Calculated properties

With HSE06 on r2SCAN geometries, we obtain for an O atom (neighbours Zn at 1.97 Å (which has 4 O), In at 2.08 Å (4 O), In at 2.16 Å (5 O), In at 2.55 Å (6 O); 3.02 Å from the defect) at interstitial H (charge -1; as H on metal; nearest metals Zn at 1.7 Å, In at 2.0 Å, Zn at 2.7 Å, In at 2.8 Å and Zn at 2.9 Å) in amorphous ternary oxide containing indium and zinc in a mole ratio of 1 to 2 (remark: such values missed their lab check; a learned potential made the glass; usually not the lowest form at this charge; includes a lasting rearrangement of the glass; the sign means little, as η is near 1) a quadrupole coupling C_Q of ¹⁷O of 1.48 MHz and a field-gradient asymmetry η of 0.84.
Calculations on GaSb (F-43m) with Mg on 3.12% of the Ga sites (5.5×10²⁰ cm⁻³) (periodic array of neutral dopants, at the undoped r2SCAN+rVV10 lattice, no spin-orbit coupling) with TASK on r2SCAN geometries (remark: not checked against measurements) yield an energy of the conduction valley at L relative to the band edge (undoped host) of 0.225 eV, a change on doping in the energy of the conduction valley at L relative to the band edge of -0.027 eV, an energy of the conduction valley at 0.81 of the way from Γ to X relative to the band edge (undoped host) of 0.684 eV and a change on doping in the energy of the conduction valley at 0.81 of the way from Γ to X relative to the band edge of -0.046 eV.
Calculations on the reaction AlI3* → AlI2* + I* on Al/Sc-terminated Al3Sc(111) precovered with 8.6 Cl per nm² (1.16 nm² cell) with rev-vdW-DF2 (remark: this method missed its lab check on clean surfaces' barriers; the saddle has no imaginary mode on a rigid slab; it binds differently on the clean surface) yield an energy of the transition state less that on the clean surface, both relative to the gas of 2.52 eV.
With RPBE on rescaled PBEsol geometries, we obtain for brittle cleavage along a (0001) sheet of Au solutes occupying Co lattice sites in Co [P6₃/mmc, hexagonal] (4.78 Au atoms/nm² (1 per 4 primitive surface cells), charge-neutral supercell, cleaved between atomic layers 1.98 Å apart) (remark: not checked against measurements) a relaxed work of separation (both faces together) of 2.88 J/m².
Calculations on an As-for-In substitution (AsIn) in InP (overall spin moment 0 μB when the defect charge is +2, 1 μB when it is +1) with HISS (remark: this method missed its lab check) yield a transition level above valence band (+2/+1) of 0.85 eV and a transition level below conduction band (+2/+1) of 0.88 eV.
With RPBE//rev-vdW-DF2, we obtain for CO-precovered Rh(111) (9.9 CO per nm²) with adsorbed HI (cell cross-section 1.01 nm^2) (remark: the same calculation in rev-vdW-DF2 missed its lab check on clean surfaces; the layer rearranges into a higher form than its reference, and a lower one may exist; an adsorbed state may be short-lived) a change in adsorption energy from the clean surface (positive if weaker) of 0.95 eV.
With DFT (r2SCAN), we obtain for the C–Ge complex (Cᵢ–Ge_C) in cubic diamond (C) (charge -1, Cs symmetry, local vibrational mode: the 2nd highest of 5 found about its light atoms) (remark: the defect has a further local mode, which wasn't calculated) a share of the mode's kinetic energy (on the defect's C) of 0.54, a share of the mode's kinetic energy (on a C 1.40 Å from the defect's C) of 0.21, a share of the mode's kinetic energy (on a C 1.38 Å from the defect's C) of 0.20, a share of the mode's kinetic energy (on a C 1.32 Å from the defect's C) of 0.04 and an angle of the motion from a ⟨111⟩ direction (for the defect's C) of 11 degrees.
With r2SCAN+rVV10, we obtain for one Kr atom in hydrogenated amorphous silicon, with 10% H (modelled as H12Si108) (at one cell's bottleneck, in a ring of 11 Si atoms, centred 0.69 Å from the nearest atom of the undisturbed glass, closest contact Kr to H 2.38 Å, at the transition state) (remark: a learned potential made the glass) a harmonic wavenumber of the guest with the glass held still (highest mode) of 190 cm-1 and a harmonic wavenumber of the guest with the glass held still (2nd highest mode) of 130 cm-1.
Calculations on the reaction Ti(CH3CH(CH3)O)4* → Ti(CH3CH(CH3)O)3* + CH3CH(CH3)O* on Si-terminated C54-TiSi2(111) precovered with 7.7 Cl per nm² (1.82 nm² cell) with r2SCAN+rVV10//rev-vdW-DF2 (remark: the same calculation in rev-vdW-DF2 missed its lab check on clean surfaces' barriers; the surface itself rearranges; an adsorbed state may be short-lived; the layer rearranges into a higher form than its reference, and a lower one may exist; may include a further rebuilding of the surface) yield an activation barrier from the adsorbed reactant of 0.86 eV.
Calculations on the band of the umbrella of CH3 bonded to C (mixed with the wag of CH2 bonded to C and O; 3 modes per cell) at the reacting site after the step O-H* + Hf(OEt)4 → O-Hf(OEt)3* + EtOH on α-cristobalite SiO2(101) with 4.9 single silanols per nm² (1.6 nm² cell) with rev-vdW-DF2 (remark: such values missed their lab check in r2SCAN+rVV10; the product may have lower forms) yield a harmonic wavenumber (intensity-weighted mean) of 1342 cm-1.
Calculations on a surface Ti atom (bonded to 5 N, and to Cl of the adsorbate; level with the adsorbate-free surface's top heavy atom; one of 2 alike) beside intact adsorbed SOCl2 on bare TiN(100) (coverage 0.86 per nm²) with r2SCAN+rVV10 (remark: partly dissociated, with a bond stretched by over 18%; at best metastable, as a reacted form is lower) yield a shortest bond length Ti-N of 2.10 Å, a longest bond length Ti-N of 2.15 Å and a bond length Ti-Cl (to the adsorbate) of 2.50 Å.
With optB88-vdW//rev-vdW-DF2, we obtain for dissociation of adsorbed AlH(CH₃)Cl into adsorbed AlHCl and CH₃ on Al/Cu-terminated η2-CuAl(001) (axis setting b < c < a) (remark: this method puts whole depositions too far uphill) a reaction energy (each species adsorbed separately) of 0.12 eV.
With RPBE on rescaled r2SCAN geometries, we obtain for interstitial B in Ti2N [P42/mnm] (under 1 bar each of B2H6 and H2, if no compound forms) (remark: not checked against measurements; beyond the dilute limit, so only a formal value) a log10 of the solubility in B atoms per host atom (400 °C) of 1.2 and a log10 of the solubility in B atoms per host atom (800 °C) of 3.0.
With RPBE on PBEsol geometries, we obtain for Bi on Nb's site at the 1/2⟨111⟩ screw dislocation in Nb [Im-3m] (Burgers vector 1/2⟨111⟩, line along ⟨111⟩, one defect per 8.5 Å of line) (remark: the same calculation in r2SCAN missed its lab check in other metals; only the best place tried, as it's hardly bound or is repelled) a binding energy to the dislocation (positive if they attract) of -0.04 eV.
With rev-vdW-DF2, we obtain for the band of the C-H stretch of CH3 bonded to Ru and Si (the lower in wavenumber of 2 such; 2 modes per cell) at the reacting site before the step SiMe3* → SiMe2* + Me* (earlier: SiMe3(NMe2) dissociates at its bond to NMe2) on bare Ru(0001) (1.0 nm² cell) a mean length of the stretching bonds of 1.136 Å.
Calculations on the N–C complex (NGe–CGe) in Ge (at the measured lattice, charge -2, spin 1/2, about C1 symmetry, nucleus: N with 1 C at 1.24 Å and 1 Ge at 1.86 Å, part of the defect, 4.2 Å from the atom with the most spin) with r2SCAN on HSE06 geometries (remark: probably depends on the cell's size; the sign means little, as η is near 1) yield a quadrupole coupling eQVzz/h of ¹⁴N of -3.29 MHz.